crystal, case, functional, zero point energy (ZPE) [eV]
gaseous Sb(SiH3)2, name: bis(silyl)antimony, ωB97X-D3(BJ), 1.364